Calculated properties

We ran harmonic transition-state theory on rev-vdW-DF2 on the reaction CH3CH2OH* → CH3CHOH* + H* on Mo(110) precovered with 2.9 (CH3)3CN per nm² (1.75 nm² cell) (remark: this method missed its lab check on clean surfaces' barriers) and found that its log10 of the forward rate constant in s⁻¹ (200 °C) is 5.8, its log10 of the forward rate constant in s⁻¹ (300 °C) is 6.9, its log10 of the forward rate constant in s⁻¹ (400 °C) is 7.7 and its log10 of the backward rate constant in s⁻¹ (300 °C, per site at unit coverages) is 2.6.

We ran harmonic transition-state theory on rev-vdW-DF2 on the loss of one N atom from adsorbed N$_{2}$O to the Ru(0001) surface, leaving NO* and N*, at a CH$_{3}$ precoverage of 5.9 per nm² (1.02 nm² cell) (remark: this method missed its lab check on clean surfaces' barriers) and found that its log10 of the forward rate constant in s⁻¹ (200 °C) is 10.1, its log10 of the forward rate constant in s⁻¹ (300 °C) is 10.5, its log10 of the forward rate constant in s⁻¹ (400 °C) is 10.8, its log10 of the backward rate constant in s⁻¹ (300 °C, per site at unit coverages) is -6.9 and its log10 of the reaction probability per collision from the gas (300 °C, if the layer doesn't block it) is 0.0.

We ran harmonic transition-state theory on rev-vdW-DF2 on (CH$_{3}$)$_{3}$CNH$_{2}$* dissociation to CH$_{3}$C(CH$_{2}$)(CH$_{3}$)NH$_{2}$* and H* on the Ir(111) surface at a Cp precoverage of 1.9 nm⁻² (1.61 nm² cell) (remark: this method missed its lab check on clean surfaces' barriers; the layer has a lower arrangement that the search missed; may be too fast, as any rise to the separated fragments isn't counted) and found that its log10 of the forward rate constant in s⁻¹ (200 °C) is 4.2, its log10 of the forward rate constant in s⁻¹ (300 °C) is 5.6 and its log10 of the forward rate constant in s⁻¹ (400 °C) is 6.6.

When the reaction AlCl3* → AlCl2* + Cl* on Rh(100) is calculated with harmonic transition-state theory on rev-vdW-DF2 (remark: this method missed its lab check on barriers; it probably has a faster way to split), the log10 of the forward rate constant in s⁻¹ (200 °C) is 11.9, the log10 of the forward rate constant in s⁻¹ (300 °C) is 12.1, the log10 of the forward rate constant in s⁻¹ (400 °C) is 12.2, the log10 of the backward rate constant in s⁻¹ (300 °C, per site at unit coverages) is 7.8 and the log10 of the reaction probability per collision from the gas (300 °C) is 0.0.

When SiCl$_{2}$N(C(CH$_{3}$)(NCH$_{3}$))(CH$_{3}$)* → Me-amd* + SiCl$_{2}$* on the Co/Si-terminated CoSi$_{2}$(110) surface (Me-amd: N,N'-dimethylacetamidinate) is calculated with harmonic transition-state theory on r²SCAN+rVV10//rev-vdW-DF2 (remark: the same calculation in rev-vdW-DF2 missed its lab check on barriers), the log10 of the forward rate constant in s⁻¹ (200 °C) is 8.6, the log10 of the forward rate constant in s⁻¹ (300 °C) is 9.6, the log10 of the forward rate constant in s⁻¹ (400 °C) is 10.2 and the log10 of the backward rate constant in s⁻¹ (300 °C, per site at unit coverages) is 8.5.